Simulation summary

* H-covered Si(111) with one adatom bound to each topmost Si, etch step (*Si)GeH2F + HF(g) + H2O(g) → *SiH + GeH2F2(g) + H2O(g) (HF breaking the last Ge-Si back bond, with H2O as the proton's relay), periodic slab with a lateral area of 1.15 nm²: HSE06-D3(BJ)//r²SCAN+rVV10 with a ωB97M-V cluster correction (remark: r2SCAN+rVV10 missed its lab check on barriers) activation energy E_a with respect to the adsorbed reactant state 2.21 eV, ΔE_TS vs. isolated reactants 1.35 eV, reverse barrier height measured from the adsorbed product state 1.97 eV
* SiO2 (amorphous, OH surface density 4.1/nm²), etch step (*O)Si(OH)3 + H2O(g) → *OH + Si(OH)4(g) (H2O breaking the last Si-O back bond; once the site has reacted with 2 H2O), surface Si with pre-reaction bonds to O of 1.61, 1.61, 1.63 and 1.65 Å, of which the 1.63 Å one breaks, lateral cell area 1.45 nm²: r²SCAN+rVV10 (remark: this method missed its lab check on barriers; one patch of a glass that a learned potential made; one site of one small amorphous model; the surface is metastable, as it has a lower form) activation energy E_a with respect to the adsorbed reactant state 1.53 eV, ΔE_TS vs. isolated reactants 0.82 eV, reverse barrier height measured from the adsorbed product state 1.34 eV
* amorphous Al2O3 with 7.2 OH per 100 Å² of surface, reaction OctSH → C8H17S* + H* (by S-H scission; OctSH = 1-octanethiol), lateral cell area: 2.22 nm²: HSE06-D3(BJ)//r²SCAN+rVV10 (remark: r2SCAN+rVV10 missed its lab check on barriers; one patch of a glass that a learned potential made; the slab has a lower form) reaction barrier from the adsorbed state 0.66 eV, saddle-point energy relative to the isolated reactants -0.75 eV
* bare Cu(111), reaction PhSH → SH* + C6H5* (PhSH = benzenethiol), 0.88 nm² cell: optB88-vdW//r²SCAN+rVV10 (remark: r2SCAN+rVV10 missed its lab check on barriers) reaction barrier from the adsorbed state 1.22 eV, saddle-point energy relative to the isolated reactants 0.25 eV
* β-phase Si3N4(0001) covered by 6.0 OH and 6.0 NH per nm², reaction Mo(cht)(CO)3 → Mo(cht)(CO)2* + CO (Mo(cht)(CO)3 = tricarbonyl(cycloheptatriene)molybdenum), lateral cell area: 1.50 nm²: r²SCAN+rVV10 (remark: this method missed its lab check on barriers; a higher saddle may lie on the way; the slab has a lower form) reaction barrier from the adsorbed state 1.49 eV, saddle-point energy relative to the isolated reactants 0.66 eV
* amorphous HfO2 with 6.7 OH per 100 Å² of surface, reaction O-H* + Hf(MeCp)2Me2 → O-Hf(MeCp)2Me* + CH4 (Hf(MeCp)2Me2 = dimethylbis(methylcyclopentadienyl)hafnium) at a full inhibitor layer of aniline (bound by aniline + OH* → C6H6N* + H2O; 4.2 per nm²), lateral cell area: 1.19 nm²: r²SCAN+rVV10 (remark: not checked against measurements; crowded by its periodic images; from a constrained structure, not a true saddle; one patch of a glass that a learned potential made) reaction barrier from the adsorbed state 5.09 eV
* clean Mo(110), reaction Ru(chd)(CO)3 → Ru(chd)(CO)2* + CO* (Ru(chd)(CO)3 = tricarbonyl(1,3-cyclohexadiene)ruthenium), lateral cell area: 1.12 nm²: rev-vdW-DF2//r²SCAN+rVV10 (remark: r2SCAN+rVV10 missed its lab check on barriers) reaction barrier from the adsorbed state 0.40 eV, saddle-point energy relative to the isolated reactants -4.69 eV
* chlorine-covered rutile TiO2(110) with 2.6 on-top and 2.6 bridge-site Cl atoms per nm², etch step *TiCl2 + *O + HF(g) + HF(g) → *TiCl2-F + *O-H + HF(g) (HF splitting its H-F bond over TiCl2 and O, with a second HF as the proton's relay), initial-state bond distances from one Ti at the site: 1.83, 1.84, 1.96 and 2.01 Å to O, 2.47 and 2.50 Å to Cl, surface cell of 1.15 nm²: HSE06-D3(BJ)//r²SCAN+rVV10 (remark: not checked against measurements; a barrierless path may exist; a higher saddle may lie on the way; includes the strain of a crowded layer; sensitive to the slab's thickness; the barrier may be largely the molecule's release from another site; the saddle covers only a later part of the step) energy barrier from the adsorbed state 1.75 eV, ΔE_TS (relative to the separated reactants) 0.05 eV
* H-terminated AlN(000-1), reaction Ga(C2H5)3(g) + H* → Ga(C2H5)2* + C2H6(g) (exchange with a surface group; the molecule's C atom bonds to the surface group's H atom, and the rest of the molecule stays on the surface) at a surface N atom, H on 3 of every 4 surface atoms, 1.00 nm² slab cell: RPBE//r²SCAN+rVV10 (remark: not checked against measurements) energy barrier measured from the adsorbed state 1.14 eV, energy of the transition state above the separated reactants 1.09 eV, activation energy of the reverse reaction starting from the adsorbed products 1.20 eV
* clean Ge(111)-2x2, adatom model, reaction Si2H6(g) → SiH3* + SiH3* (dissociative adsorption; SiH3 goes to the Ge adatom and SiH3 to the Ge rest atom) at an adatom and the nearest rest atom (bare Ge and bare Ge), 1.66 nm² slab cell: RPBE//r²SCAN+rVV10 (remark: r2SCAN+rVV10 missed its lab check on barriers) energy barrier measured from the adsorbed state 0.90 eV, energy of the transition state above the separated reactants 1.11 eV, reverse activation barrier E_a(rev) 1.64 eV, effective energy barrier (largest climb from any state to any later state on the path) 1.11 eV
* GaN(0001)-(2×2):H with N adatoms, reaction GaCl3(g) + H* → GaCl2* + HCl(g) (exchange with a surface group; the molecule's Cl atom bonds to the surface group's H atom, and the rest of the molecule stays on the surface) at a surface N adatom, 1.05 nm² slab cell: rev-vdW-DF2//r²SCAN+rVV10 (remark: not checked against measurements; the saddle may be that of another motion) energy barrier measured from the adsorbed state 2.96 eV, energy of the transition state above the separated reactants 0.12 eV, activation energy of the reverse reaction starting from the adsorbed products 0.01 eV, ΔE‡_overall, largest rise from any state to a subsequent one, desorption step included 3.35 eV
* clean Si0.5Ge0.5(100)-p(2×2) with buckled dimers, reaction SiH4 → SiH3* + H*, lateral cell area: 1.22 nm²: HSE06-D3(BJ)//r²SCAN+rVV10 (remark: r2SCAN+rVV10 missed its lab check on barriers; a lower path may exist; one random arrangement of the alloy) reaction barrier from the adsorbed state 0.48 eV, saddle-point energy relative to the isolated reactants -0.08 eV